- Sc<sub>2</sub>CF<sub>2</sub> (R-3m), nanosheet, 1-layer: HSE06+D3 electron affinity 3.46 eV
- MnCa<sub>2</sub>O<sub>4</sub>, (010)-cut slab, ≈14-Å-thick layer with the outermost Ca substituted by Mg, indices in the ordered crystal's lattice basis: LDA electron affinity 5.07 eV
- (001) BaTeO<sub>4</sub> surface (P2<sub>1</sub>/c), 13.5-Å-thick slab: MGGAC electron affinity 2.14 eV
- AuHS (Aem2), nanosheet, 1-layer: r2SCAN electron affinity 2.57 eV
- LaInOSe2 (P4/nmm), (100) surface, 8.2 Å film: HSE06 electron affinity 2.84 eV
- CdSiSb<sub>2</sub>, (110)-cut slab, ≈9-Å-thick layer with the outermost Sb substituted by Bi, indices in the ordered crystal's lattice basis: SG4 electron affinity 4.10 eV
- ZnGeO3 (Pnma), (100) surface, 10.1 Å film: HSE06 electron affinity 4.28 eV
- (010) CdPb<sub>2</sub>SeTe<sub>2</sub> surface (Imm2), 12.4-Å-thick slab: MS-PBEl electron affinity 3.98 eV
- (110) AlLiO<sub>2</sub> surface (I4<sub>1</sub>/amd), 9.6-Å-thick slab: LDA electron affinity 2.29 eV
- (11-20) Cd<sub>3</sub>S<sub>2</sub>Te surface (P3m1), 10.7-Å-thick slab: HISS+SOC electron affinity 3.88 eV
- PbGe<sub>2</sub>Br<sub>6</sub> (C2/m), nanosheet, 3-layer slab: HSE06 electron affinity 4.01 eV
- (100) IrRuBaGe<sub>2</sub> surface (I-4m2), 8.5-Å-thick slab: r2SCAN electron affinity 3.77 eV
- KZnSb (P63/mmc), (11-20) surface, 4.5 Å film: HSE06 electron affinity 2.07 eV
- (110) ZrMgN<sub>2</sub> surface (I4<sub>1</sub>/amd), 11.0-Å-thick slab: r2SCAN electron affinity 2.73 eV
- Pb2SnSeTe2 (P3m1), (11-20) surface, 8.9 Å film: PBEsol electron affinity 3.92 eV
- (100) InP surface (P4<sub>2</sub>/mnm), 7.2-Å-thick slab: PBEsol electron affinity 4.08 eV; vs experiment: InP (F-43m): electron affinity 4.3 eV ((100) face, cleaned and annealed surface, UV photoemission)
- Sn<sub>2</sub>MgO<sub>3</sub> (Pmmn), nanosheet, 2-layer slab: PBEsol+D3(BJ) electron affinity 2.77 eV
- Al3PAs2 (I-4m2), (100) surface, 7.9 Å film: HSE12 electron affinity 4.08 eV
- CdSbO2Cl (P21/m), (110) surface, 13.2 Å film: r2SCAN+rVV10 electron affinity 3.54 eV
- CdAg<sub>2</sub>P<sub>2</sub>S<sub>6</sub> (C2/c), nanosheet, 1-layer: HLE17 electron affinity 4.85 eV
- (010) ULi<sub>2</sub>Br<sub>6</sub> surface (C2/m), 11.7-Å-thick slab: r2SCAN+SOC electron affinity 4.96 eV
- In<sub>2</sub>TeSe (Cm), nanosheet, 4-layer slab: LDA (remark: doubtful) electron affinity 4.42 eV
- (10-10) HgSnCs<sub>2</sub>Br<sub>6</sub> surface (R-3), 9.2-Å-thick slab: HSE06 (remark: doubtful: the cells may differ in a second way, such as a distortion that only some of them made, so their differences needn't come from the stated change) electron affinity 3.39 eV
- (11-20) HfTeH<sub>2</sub> surface (R3m), 10.6-Å-thick slab: LAK electron affinity 3.65 eV
- (11-20) AuLiC<sub>2</sub> surface (P-6m2), 5.6-Å-thick slab: HISS+SOC electron affinity 4.05 eV
- BaHOCl (Pnma), (010) surface, 9.5 Å film: HSE06 electron affinity 0.94 eV
- (100) Zn<sub>2</sub>CdO<sub>3</sub> surface (I-4m2), 9.9-Å-thick slab: HISS electron affinity 4.19 eV
- celestine (SrSO<sub>4</sub>), (001)-oriented surface, 6.9-Å-thick slab: HSE06 electron affinity 1.49 eV
- (111) CrSc<sub>2</sub>H<sub>6</sub> surface (Fm-3m), 3.7-Å-thick slab: LDA electron affinity 2.71 eV
- (010) VNbO<sub>5</sub> surface (P2<sub>1</sub>/m), 5.5-Å-thick slab: HISS electron affinity 4.39 eV
- VNICl<sub>3</sub> (P-1), nanosheet, 1-layer: HISS electron affinity 4.66 eV
- (010) Ag<sub>4</sub>SiSe<sub>4</sub> surface (Cm), 17.6-Å-thick slab: HISS electron affinity 5.31 eV